| Formula | Symmetry | Method | Formation energy [eV/atom] |
|---|---|---|---|
| ScPd4Au4 | I4/mmm | DFT-r2SCAN | -0.46 |
| orthorhombic CoY2Ge | #38 | DFT-r2SCAN | -0.55 |
| orthorhombic Cu2Pd2Sr3Ge4 | #71 | DFT-r2SCAN | -0.60 |
| tetragonal ordered Cs2Se0.5S0.5 | #123 | r2SCAN+rVV10 | -1.28 |